Computed values

* indium gallium oxide (amorphous, 3 In per 1 Ga), Ga atom (bonded to 4 O; to 5 O without the defect; 2.39 Å from the defect) at an O vacancy holding two H (charge +2; as one H on metal and a hydroxyl; the missing O was bonded to 2 In and 2 Ga; nearest metals Ga at 1.8 Å, In at 2.4 Å, Ga at 2.4 Å, In at 2.4 Å and Ga at 3.4 Å): HSE06 on r2SCAN geometries (remark: such values missed their lab check; a learned potential made the glass) quadrupole coupling C_Q of ⁷¹Ga -19.4 MHz
* indium gallium oxide (amorphous, 1 In per 2 Ga), Ga atom (bonded to 4 O; 3.09 Å from the defect) at an O vacancy with one H 2.3 Å away (charge -1; as H on metal; the missing O was bonded to 1 In and 3 Ga; the metals nearest to the vacant site are Ga at 1.6 Å, Ga at 1.7 Å, Ga at 2.3 Å, In at 2.7 Å and Ga at 3.3 Å): r2SCAN (remark: such values missed their lab check; a learned potential made the glass; metals trap two of the electrons, and in HSE06 such forms are almost never as stable as charge +1) quadrupole coupling C_Q of ⁷¹Ga 14.2 MHz, field-gradient asymmetry η 0.71
* amorphous In-Ga oxide (In:Ga = 1:5), Ga atom (bonded to 4 O at 1.82 to 1.95 Å), defect-free, quenched sample 4: r2SCAN with semicore states (remark: such values missed their lab check; a learned potential made the glass) quadrupole coupling C_Q of ⁷¹Ga 29.0 MHz
* gallium zinc oxide (amorphous, 1 Ga per 1 Zn), Ga atom (bonded to 5 O at 1.85 to 2.03 Å), non-defective cell, melt-quench realization 5: LAK on r2SCAN geometries (remark: such values missed their lab check; a learned potential made the glass) quadrupole coupling C_Q of ⁷¹Ga -15.1 MHz